First-principles data

Calculations on B19 MoRh (Pmma) (-2.4% uniaxial strain along [100]) with LAK yield a near-Fermi-level density of states (DOS, window half-width ≈ 0.2 eV) of 0.810 states/eV per atom and a mean Fermi velocity ⟨vF⟩ of 4.949 10⁵ m/s.
Calculations on Cr8Ir (I4/mmm) (-3% uniaxial strain along [001]) with DFT (r2SCAN) yield a near-Fermi-level density of states (DOS, window half-width ≈ 0.2 eV) of 0.910 states/eV per atom and a uniaxial stress (tension positive) of -14.80 GPa.
Calculations on Ta4Nb2C3 (P3m1) with hybrid DFT (HSE06) yield a near-Fermi-level density of states (DOS, window half-width ≈ 0.2 eV) of 0.198 states/eV per atom, a VRH shear modulus G of 149.5 GPa, a Young's modulus E in the Hill approximation of 378.6 GPa, a C11 of 490.5 GPa, a C12 of 180.8 GPa and a C13 of 138.7 GPa.
With hybrid DFT (HSE06), we obtain for MnAlB (Cmmm) a near-Fermi-level density of states (DOS, window half-width ≈ 0.2 eV) of 0.094 states/eV per atom.
Calculations on SrAu5Zn (I-4m2) with r2SCAN+rVV10 (remark: doubtful: the k-mesh, or the interpolation on it, may be too coarse) yield a near-Fermi-level density of states (DOS, window half-width ≈ 0.2 eV) of 0.355 states/eV per atom.
Calculations on Sc2Rh4ZnPb (R-3m) with r2SCAN+rVV10 yield a near-Fermi-level density of states (DOS, window half-width ≈ 0.2 eV) of 0.202 states/eV per atom.
With DFT-LDA, we obtain for Hf2FeIr3 (Cmmm) (+1.5% uniaxial strain along [001]) a near-Fermi-level density of states (DOS, window half-width ≈ 0.2 eV) of 0.824 states/eV per atom, a spin polarization near the Fermi level of -32.26 % and a maximum atom-resolved spin moment of 1.605 μ_B.
Calculations on Au4GeSb3 (Pm-3m) with DFT (r2SCAN) yield a near-Fermi-level density of states (DOS, window half-width ≈ 0.2 eV) of 0.446 states/eV per atom.
With DFT (r2SCAN), we obtain for TbCuC2 (Amm2) a near-Fermi-level density of states (DOS, window half-width ≈ 0.2 eV) of 1.084 states/eV per atom, a mean Fermi velocity ⟨vF⟩ of 1.239 10⁵ m/s, a spin polarization near the Fermi level of -81.52 % and a maximum atom-resolved spin moment of 5.971 μ_B.
Calculations on Cr4Fe (I4/m) with r2SCAN+SOC yield a near-Fermi-level density of states (DOS, window half-width ≈ 0.2 eV) of 0.797 states/eV per atom, a maximum atom-resolved spin moment of 2.383 μ_B and a largest orbital moment magnitude on any atom of 0.040 μ_B.
Calculations on cupric oxide (P4_2/mmc) with PBEsol+SOC yield a near-Fermi-level density of states (DOS, window half-width ≈ 0.2 eV) of 0.551 states/eV per atom and a mean Fermi velocity ⟨vF⟩ of 3.006 10⁵ m/s.
Calculations on TiW2Re4 (I4mm) with SCAN+rVV10 yield a near-Fermi-level density of states (DOS, window half-width ≈ 0.2 eV) of 0.719 states/eV per atom.